Calculated properties

According to G0W0@ωB97X-D3(BJ)//ωB97X-D3(BJ), gaseous SnMe3Ph (name: trimethyl(phenyl)tin) (remark: not checked against measurements) has a binding energy of occupied level 2 (counted from the highest, with levels of like energy grouped) of 9.8 eV, a binding energy of occupied level 3 (counted from the highest, with levels of like energy grouped) of 10.2 eV, a binding energy of occupied level 4 (counted from the highest, with levels of like energy grouped) of 12.0 eV, a binding energy of occupied level 5 (counted from the highest, with levels of like energy grouped) of 12.5 eV, a binding energy of occupied level 6 (counted from the highest, with levels of like energy grouped) of 13.1 eV and a binding energy of occupied level 7 (counted from the highest, with levels of like energy grouped) of 13.8 eV. According to RPBE ΔSCF on r2SCAN+rVV10 geometries, a Mo atom (in C5MoO5; bonded to 5 C and O, and to 3 Ni of the surface) of reacted Mo(CO)6 (split into C5MoO5 (on Ni) and CO (on Ni)) on adsorbate-free Ni (111) facet (coverage 1.20 per nm²) (remark: its lab check passed, but had no case like this; its calibration, in a metal, may not carry over; other products may be lower; less sure for a transition metal in a compound) has a core-level Mo 3d5/2 binding energy (from the Fermi level, calibrated to one measured line) of 227.65 eV. According to ωB97X-D3(BJ), the gas-phase protolysis MnCp2 + PH3 → Mn(PH2)Cp + CpH (remark: a ground state's spin is unsure) has a Mn-C distance (reacting bond in the first reactant) of 2.39 Å, a Mn-C Mayer bond order (reacting bond in the first reactant) of 1.41 and a Hirshfeld charge on the Mn in the first reactant of 0.37 e. According to LDA, a bilayer of ZrSSe (Se-Zr-S from the bottom) on ZrSSe (S-Zr-Se from the bottom) in AbC BcA stacking (sites lettered from the bottom, anions in capitals) (remark: not checked against measurements) has an energy relative to AbC AbC stacking of 53.32 meV per unit cell, an interlayer spacing between the facing atomic planes of 3.042 Å, an interlayer shear mode of rigid layers of 9.4 cm-1 and an interlayer breathing mode of rigid layers of 35.7 cm-1. According to r2SCAN+rVV10, a single H atom adsorbed on Os(0001) (remark: this method missed its lab check on barriers) has a hopping diffusion barrier in the easiest direction of 0.119 eV. According to PBEsol on HSE06 geometries, Os on the Zr site (OsZr) in m-zirconia (charge +1, spin 3/2, about C1 symmetry, nucleus: O with 1 Os at 1.94 Å and 2 Zr at 2.12 to 2.13 Å, 1.94 Å from the atom with the most spin) has an isotropic ¹⁷O hyperfine coupling a of -2.21 MHz, an axial ¹⁷O hyperfine coupling b (A∥ = a + 2b) of -3.68 MHz, a quadrupole coupling eQVzz/h of ¹⁷O of -3.55 MHz and a net spin on the atom (in its Voronoi cell) of 0.124 electrons. According to r2SCAN+rVV10 on r2SCAN geometries, one impact of a neutral 5 eV Cl atom on bare Ru(0001) (incident along the normal, on a line that passes 0.77 Å from Ru at the top and 1.30 Å from Ru 2.0 Å below the top, slab at 0 K) (remark: not checked against measurements; one trajectory, not a mean) has a lasting energy change (of the relaxed slab holding the Cl and whatever left it, at rest, over the untouched slab and the free projectile) of -4.09 eV. According to HSE, the Cu–Ba complex (Cuᵢ–Ba(Hf)) in monoclinic hafnium oxide (P2₁/c) (in its lowest form at each charge) (remark: not checked against measurements) has a transition level above valence band (0/-1) of 2.87 eV, a pressure coefficient of the transition level's height above the valence band (0/-1) of -18 meV/GPa and a pressure coefficient of the transition level's depth below the conduction band (0/-1) of 18 meV/GPa. At the r2SCAN+rVV10 level, the reaction NH3 → NH2* + H* (dissociative adsorption) on Rh(111) surface, no adsorbates or surface termination groups (0.99 nm² cell) (remark: this method missed its lab check on barriers; r2SCAN+rVV10's magnetism here may be an artefact) shows an activation barrier (from the adsorbed state) of 1.39 eV, a transition-state energy (relative to the separated reactants) of 0.15 eV and a reverse barrier of 1.29 eV. At the optB88-vdW//rev-vdW-DF2 level, SiH3SiHSiH3 adsorbed on Si-terminated CoSi2(111) precovered with 3.6 CO per nm² (1.12 nm² cell) (remark: the same calculation in rev-vdW-DF2 missed its lab check on clean surfaces; an adsorbed state may be short-lived; a bond is so stretched that an adsorbate may be little more than its pieces) shows a change in adsorption energy from the clean surface (positive if weaker) of 0.48 eV. At the r2SCAN+rVV10 level, the band of the wag of CH2 bonded to C and Ir (mixed with the rock of CH3 bonded to C; one mode per cell) at the reacting site after the step ZnEt2 → ZnEt* + Et* on bare (111)-oriented Ir (1.0 nm² cell) (remark: noisy force constants; the product may have lower forms) shows a share of the named motion in the band of 61 %. According to rev-vdW-DF2, an ordered monolayer of the thiol C8H18S (R-SH → RS* + ½ H2, R = octyl) on Nb(110) (clean surface) (4.34 molecules per nm², 1 per cell) has a number of gauche bonds in the tails of 0 per cell, a mean number of bonds to the surface of 4 per molecule and a mean bond length from the molecule's S to the surface's Nb of 2.59 Å. According to HSE06-D3(BJ)//r2SCAN+rVV10, the etch step *Ga + *SbH2 + HBr(g) → *Ga-Br + SbH3(g) (HBr turning SbH2 into SbH3; once the site has reacted with 2 HBr) on unpassivated GaSb(110) surface (1.58 nm² cell) (remark: not checked against measurements) has an adsorption energy before reaction (negative if bound) of -0.61 eV, a reaction energy (from the separated reactants to the separated products) of 0.89 eV, a reaction energy (from the separated reactants to the separated products, at the best site found) of -0.19 eV and a reaction energy (from the separated reactants to the adsorbed products, before desorption) of -0.23 eV. At the RPBE on r2SCAN+rVV10 geometries level, one In atom on free-standing pristine monolayer 1H-MoS2, at 4% biaxial tension (remark: the same calculation in r2SCAN+rVV10 missed its lab check) shows a binding energy (at its deepest site, against the free atom, positive if bound) of 1.27 eV and an energy relative to the free atom (at the transition state for passing through) of 3.63 eV. According to transition-state theory on PBEsol with r2SCAN+rVV10's prefactor, a single Sn adatom on Si(100)-(2×1):Cl (1 Cl per Si dimer atom) (remark: the same calculation in r2SCAN+rVV10 missed its lab check on barriers; the adatom is metastable, as it's lower once it enters or rearranges the surface) has a rate per path of hopping in the second easiest direction (25 °C) of 1.5e-05 s⁻¹, a rate per path of hopping in the second easiest direction (100 °C) of 0.039 s⁻¹, a rate per path of hopping in the second easiest direction (250 °C) of 320 s⁻¹ and a rate per path of hopping in the second easiest direction (400 °C) of 46000 s⁻¹. At the r²SCAN level, Mg on Ga's site with added H near the interface of amorphous HfO2 on amorphous InGaZnO4 (3.1 Å into the amorphous InGaZnO4 from interface 1) (remark: one site in one model; the glass itself may hold the carrier; involves a charge at which the stack's own anions bond to each other; its depth differs with its charge; the same calculation in HSE06 missed its lab check) shows a transition level above valence band of amorphous InGaZnO4 (+2/0) of 0.51 eV. At the PBEsol + harmonic transition-state theory on rescaled r2SCAN geometries and vibrations level, O migration by the interstitial mechanism in NbN (P-6m2) (in the fastest direction, along [001], under 1 bar each of H2O and H2, as if the solution stayed dilute and no compound formed) (remark: not checked against measurements; a lower path may have been missed) shows a log10 of the permeability in atoms/(m s) (100 °C) of -56.7, a log10 of the permeability in atoms/(m s) (400 °C) of -22.4 and a log10 of the permeability in atoms/(m s) (800 °C) of -6.4. According to LAK on r2SCAN geometries, an In atom (neighbours O at 2.11, 2.12, 2.13, 2.21 and 2.21 Å; nearest metal In at 3.21 Å; 4.72 Å from the defect) at an O vacancy holding one H (charge 0; as H on metal; the missing O was bonded to 4 In; nearest metals In at 1.9 Å, In at 2.0 Å, In at 2.5 Å, In at 2.9 Å and In at 4.1 Å) in amorphous In-Ga-Zn oxide (In:Ga:Zn = 10:1:1) (remark: not checked against measurements; a learned potential made the glass; it may ionize in a larger cell; the isotropic part lacks core polarization; this form is never the stable one in HSE06) has an isotropic ¹¹⁵In hyperfine coupling of 46.1 MHz, a principal ¹¹⁵In hyperfine value (smallest in size) of 43.8 MHz, a principal ¹¹⁵In hyperfine value (middle in size) of 44.1 MHz and a principal ¹¹⁵In hyperfine value (largest in size) of 50.4 MHz. According to rev-vdW-DF2, a 6-layer MoS₂ multilayer stacked AbA BcB CaC AbA CaC AbA from the bottom up (sites lettered from the bottom, anions in capitals) (remark: not checked against measurements) has a valence band maximum relative to the vacuum above of -5.555 eV and a conduction band minimum relative to the vacuum above of -4.668 eV. According to binary-encounter-Bethe (BEB) theory on Hartree-Fock orbitals with an ωB97M-V threshold, gaseous BMe2(SiMe3) (name: dimethyl(trimethylsilyl)borane) (remark: not checked against measurements) has a total electron-impact ionization cross section at 10 eV of 0.224 Å², a total electron-impact ionization cross section at 12 eV of 0.732 Å², a total electron-impact ionization cross section at 15 eV of 2.28 Å², a total electron-impact ionization cross section at 20 eV of 7.12 Å², a total electron-impact ionization cross section at 30 eV of 13.8 Å² and a total electron-impact ionization cross section at 50 eV of 19.1 Å². According to transition-state theory on RPBE//r2SCAN+rVV10, the reaction H(g) + CH3* → CH4(g) (abstraction by a radical) at a surface Si atom on otherwise H-covered 4H-SiC(11-20) (a neighbouring C bears H, 1.07 nm² cell) (remark: r2SCAN+rVV10 missed its lab check on barriers) has a log10 of the rate of crossing the barrier in s⁻¹ (from the gas at 1 Torr, per free site, 1100 °C) of 2.5, a log10 of the rate of crossing the barrier in s⁻¹ (from the gas at 1 Torr, per free site, 1350 °C) of 2.9 and a log10 of the rate of crossing the barrier in s⁻¹ (from the gas at 1 Torr, per free site, 1600 °C) of 3.3. According to spin-polarized r2SCAN+rVV10 on geometries relaxed without spin, a short-circuited TiN(111)/ZrO₂(001)/TiN(111) capacitor with a polar Pca2_1 film and Ti-terminated electrodes (8 cation planes thick, rock-salt TiN strained to fit the film, abrupt single-domain model, polarization counted from cubic fluorite, with 1/2 F added for each outermost cation at its top interface, at the top electrode) (remark: the same calculation in r2SCAN+rVV10 missed its lab check; a band edge is near the Fermi level in r2SCAN+rVV10, so carriers may spill into the film; electrons in the film probably pin an interface's barrier; includes any change in the interface's bonding) has a change in the electron barrier on polarization switching (pointing away from the electrode minus toward it) of -0.08 eV. According to TASK on r2SCAN geometries, the F-43m InP host with mercury incorporated at 1.56% of the indium lattice positions (3.1×10²⁰ cm⁻³) (periodic array of neutral dopants, at the undoped r2SCAN+rVV10 lattice, no spin-orbit coupling) (remark: not checked against measurements) has a Fermi level below the valence band edge (undoped host with as many holes in jellium) of 0.116 eV. According to r²SCAN, a Ga atom (bonded to 5 O; to 4 O without the defect; 3.93 Å from the defect) at an O vacancy (charge 0; the missing O was bonded to 2 Ga and 2 Zn; nearest metals Zn at 2.1 Å, Ga at 2.2 Å, Ga at 2.2 Å, Zn at 2.3 Å and Ga at 3.5 Å) in amorphous GaZnO_x (Ga/Zn = 2/1) (remark: not checked against measurements; a learned potential made the glass; with the core hole its sign may differ) has an initial-state Ga 1s binding-energy shift (relative to its element's mean in the defect-free film) of 0.34 eV and an initial-state Ga 1s binding-energy shift (relative to the same atom without the defect) of -0.22 eV. At the B3LYP-D4/C-PCM with no outer waters level, [Mn(C₂H₇NO)(OH)(H₂O)₃]⁺(aq) (octahedral, sextet, ligand bound by 1 alcohol OH and 1 amine N, protonated at coordinated alcohol O; ligand, in any protonation state: ethanolamine) shows a O-H bond length of the most positive H of 0.971 Å, a zero-point energy of 480.9 kJ/mol and a coordination number of Mn of 6. At the PBE0-D3(BJ) on r2SCAN+rVV10 geometries level, the reaction Nb-O + HCl → Nb-Cl + H-O of one molecule with one Nb-O bond in Nb₂O₅ in the amorphous state (at one 1.79 Å bond picked for a low transition state, with the attacked Nb bonded to 6 O, and the leaving O to 2 Nb at an angle of 144° to the bond) (remark: a learned potential made the glass) shows a calculated gap of the cell at Γ (before the molecule comes) of 5.09 eV. At the ωB97M-V/SMD//B3LYP-D4 level, Si-N bond breaking by aqueous NH₄⁺/HF₂⁻ etchant in the Si nitride model cluster Si(NHSiH₃)(OH)₂-NHSiH₃ (3 further explicit waters, etchant at 1 mol/L, its parts already together, associative path) (remark: this method missed its lab check; ωB97M-V's Si-N barriers are far below those from measured etch rates) shows a Gibbs energy barrier at 25 °C (largest rise from the reactants or any minimum reached first) of 48.8 kJ/mol and a log10 of the Eyring rate per bond in s⁻¹ (25 °C, 1 mol/L of preassociated etchant) of 4.2. At the r²SCAN level, a single Cl atom inserted into amorphous W₆₄B₂₀N₁₆ (mean over cells, without zero-point energy) (remark: not checked against measurements; an unconverged hop may be higher; leaves out a cell with no converged saddle; for H in metallic glasses such barriers are mostly above the measured ones; a learned potential made the glass) shows an activation energy of permeation (per atom, from Cl2 gas) of 5.22 eV. According to r2SCAN-D4//ωB97X-D3(BJ), the gas-phase Cp protonolysis CpRh(CH2=CHCH=CH2) + CH₃CH₂OH → Rh(CH₂CHCHCH₂)(CH₃CH₂O) + CpH (remark: the same calculation in ωB97M-V missed its lab check on activation energies; the saddle lies below the separated products) has an activation enthalpy at 298 K (from separated reactants, singlet path) of 104.4 kJ/mol. According to r²SCAN, silver-doped HfO₂, antipolar orthorhombic phase (Pbca), 6.25% of cation sites doped, 4.69% of oxygen sites vacant as compensation (stress-free, one quasi-random Hf30Ag2O61 cell) (remark: not checked against measurements) has an energy relative to the polar Pca21 phase of -12.1 meV per formula unit. According to r2SCAN on HSE06 geometries, Ga on Al's site next to Zr on Al's site in wurtzite AlN (P63mc) (charge 0, spin 1/2, about Cs symmetry) has a net spin on all the Al atoms of 0.16 electrons, a net spin on all the Ga atoms of 0.01 electrons, a net spin on all the N atoms of 0.23 electrons and a net spin on all the Zr atoms of 0.59 electrons. At the RPBE//rev-vdW-DF2 level, CH₃OH on Mo(110) with 1.7 preadsorbed C₆H₆ per nm² (1.75 nm² cell) (remark: the same calculation in rev-vdW-DF2 missed its lab check on clean surfaces) shows an adsorption energy (negative if bound) of 0.02 eV.